Crystal  Symmetry  Case  Theory  Remark  Substitutional energy [eV]
ScAgSe2  R3m  point defect As_Se (6-fold site), 1 in 14  DFT-r2SCAN  -  1.8
Al3PAs2  P63mc  Se substituting for As (site 1 of 2), 1 in 16  DFT-HSE06  doubtful: it includes the strain energy of another functional's geometry  0.8
W3CoB3  Cmcm  point defect Mo_W (15-fold site), 1 in 18  r2SCAN+SOC  -  -0.2
Sr2AuAl7  P4mm  Zn substituting for Al (site 1 of 5), 1 in 28  r2SCAN+rVV10  -  0.0
Ti2NiB2  P4/mbm  Cu substituting for Ni, 1 in 8  r2SCAN+rVV10  -  0.9
Cs2Li3Br5  C2/m  Se substituting for Br (4-fold site), 1 in 15  DFT-r2SCAN  -  2.7
ZnIrF6  R-3  point defect Sb_Ir, 1 in 4  DFT-HSE06  doubtful: it includes the strain energy of another functional's geometry  -3.6
Ta3B4  Immm  V substituting for Ta (12-fold site), 1 in 15  AM05  doubtful: it includes the strain energy of another functional's geometry  0.3
GaAl6P4As3  Imm2  point defect Ge_P (site 2 of 2), 1 in 8  DFT (LDA)  doubtful: it includes the strain energy of another functional's geometry  2.2
ordered AgCl0.75Br0.25  I-42m  point defect Se_Cl (site 2 of 2), 1 in 12  DFT-PBEsol  -  1.4
TiIr3  P6_3/mmc  point defect Mo_Ti, 1 in 6  DFT-PBEsol  -  0.8
GaAlAs2  P3m1  Sn substituting for Ga (site 1 of 3), 1 in 12  MACE-MPA-0+D3(BJ) (machine-learned potential)  -  0.7
chalcopyrite AgInS2  I-42d  point defect Zn_In, 1 in 8  r2SCAN+rVV10  -  0.7
ScRh2PtB  P2/m  point defect Ag_Pt, 1 in 6  OFR2  doubtful: it includes the strain energy of another functional's geometry  2.0
Mg3PtPd2Zn3  P-62m  point defect Cd_Zn, 1 in 9  DFT-PBEsol  -  0.1
TiFe3C  Pm-3m  point defect Hf_Ti, 1 in 8  DFT-r2SCAN  -  0.0
La4Ti3O12  R-3  point defect In_Ti (site 2 of 2), 1 in 6  SevenNet-0 (machine-learned potential)  -  6.2
In2Ga2As3Sb  Pmm2  point defect Ge_Ga (next to 4 As), 1 in 8  DFT-r2SCAN  doubtful: the k-mesh, or the interpolation on it, may be too coarse  1.2
BiTeO3I  P2_1/c  point defect Sn_Bi, 1 in 4  rVV10  -  0.7
Y6In2C  Fm-3m  point defect P_C, 1 in 4  SevenNet-l3i5 (machine-learned potential)  -  -0.8
MgZnSn2As4  I-4  point defect S_As, 1 in 16  DFT-PBEsol  -  -0.4
Ti4RuNi3  P4/mmm  Mo substituting for Ru, 1 in 4  PET-OMat-S (machine-learned potential)  -  0.7
Zr2Ni2Au  P4/mbm  point defect W_Zr, 1 in 12  r2SCAN+SOC  doubtful: it includes the strain energy of another functional's geometry  2.2
Ag2Zn5Al  I4/mmm  point defect In_Zn (next to 4 Ag, 2 Al and 6 Zn), 1 in 20  PET-MAD-S 1.6 (machine-learned potential)  -  0.4